Computed values

Formula  Symmetry  Case  Functional  Remark  Result
LiBSiO4  I-4  neutral O interstitial, 35-atom cell, from the pure elements  PW91  doubtful: it includes the strain energy of another functional's geometry  E_form 2.12 eV
BaSr₃S₄  Pm-3m  -  GGA-PBE  -  average volume per atom 29.4 Å3/atom